First-principles data

AgAlLa [P-62m, no. 189] | DFT (r2SCAN) | nearest-neighbour Ag–Al distance 2.77 Å | nearest-neighbour La–Ag distance 3.14 Å
Ga2Pd3Sr2 [C2/m, no. 12] | DFT (r2SCAN) | principal component of the electric field gradient at the strontium site -6.60 ×10²¹ V/m² | (V_xx − V_yy)/V_zz at the Sr site 0.77 | modulus of the strontium nuclear quadrupole coupling e²Qq/h 48.7 MHz | highest Sr NQR frequency 7.71 MHz | principal component of the electric field gradient at the gallium site 6.22 ×10²¹ V/m² | (V_xx − V_yy)/V_zz at the Ga site 0.12
C2H9N4O5P [P-1] | r2SCAN+rVV10 | C11 49.2 GPa | C12 28.3 GPa | C13 10.1 GPa | C22 43.3 GPa | C23 13.4 GPa | C33 28.9 GPa
GeIr4Si3 [Pm, no. 6] | DFT (r2SCAN) | electronic density of states at the Fermi level N(E_F) 0.46 per eV per atom
Al5Rh2Sr [Immm, no. 71] | DFT (r2SCAN) | width of the photon-energy range with hyperbolic dispersion 0.00 eV | mean imaginary dielectric constant ε₂ due to interband transitions at wavelengths of 800 to 2500 nm 41
IrNiRhZr [Pmmm, no. 47] | DFT (r2SCAN) | mean imaginary dielectric constant ε₂ due to interband transitions at wavelengths of 800 to 2500 nm 36
As7Ga8N [F-43m, no. 216] | DFT (r2SCAN) | optical absorption per unit volume of a small spherical particle in water between 400 and 700 nm 3.5 μm²/μm³ | optical absorption per unit volume of a small spherical particle in water between 700 and 1350 nm 1.3 μm²/μm³
C14H16F2N2O3 [P-1, no. 2] | r2SCAN+rVV10 | mean net atomic charge of C from Bader analysis 0.47 e | mean net atomic charge of H from Bader analysis 0.06 e | mean net atomic charge of O from Bader analysis -1.21 e | mean net atomic charge of N from Bader analysis -1.27 e | mean net atomic charge of F from Bader analysis -0.69 e
Ni5PtSe8 [F-43m, no. 216] | DFT (r2SCAN) | net magnetic moment μ 0.1 Bohr magnetons per atom
CuLa2Pd [Amm2, no. 38] | DFT (r2SCAN) | CIE L* 76 | CIE 1976 a* coordinate -1 | b* coordinate in CIELAB colour space 12 | C* 12
Hf5N4 [I4/m, no. 87] | DFT (r2SCAN) | G 130 GPa | elastic modulus (E) 330 GPa | negative ratio of transverse to axial strain 0.27 | theoretical density 13.6 g/cm³ | hydrostatic bulk modulus 241 GPa | universal anisotropy index A^U 0.09
La3Pd2Si4Zn2 [Immm, no. 71] | DFT (r2SCAN) | mean imaginary dielectric constant ε₂ due to interband transitions at wavelengths of 800 to 2500 nm 28